{"formula": "orthorhombic Ba₅Sb₄(100) slab", "sg": "Cmce, #64", "xc": "r2SCAN+rVV10", "surface energy [J/m²]": 0.6}